Calculated properties

formula, space group, method, cell volume per atom [Å3/atom]
Th2GaSi3, No. 44, r2SCAN meta-GGA, 21
Ba2Nb2O5, No. 65, r2SCAN meta-GGA, 15
KAlSi, No. 129, r2SCAN meta-GGA, 25
HfSn3, No. 51, r2SCAN meta-GGA, 26
Ca3LaFe4Si4, No. 99, r2SCAN meta-GGA, 20
InGaO2, No. 11, r2SCAN meta-GGA, 14
Hf3In2Ga, I4mm, r2SCAN meta-GGA, 21
Mo3Al4B2, C2, r2SCAN meta-GGA, 14
TlPb2BiTeSe3, No. 47, r2SCAN+rVV10, 30
PdSi6, No. 156, r2SCAN meta-GGA, 19
HfMoO4, No. 123, r2SCAN+U, 10
BaMn2Te2S, No. 59, r2SCAN+rVV10, 31